r²SCAN run on Al impurity in a Σ13 [-111](431) symmetric tilt boundary of BCC Mo, substituting for Mo, 0.99 solute atoms per nm² finished: min. Al-Mo interatomic distance, d_min = 2.53 Å, net Bader charge of the Al solute atom = 1.03 e, extra boundary-normal displacement of the grains compared with the clean boundary (positive = expansion) = -0.02 Å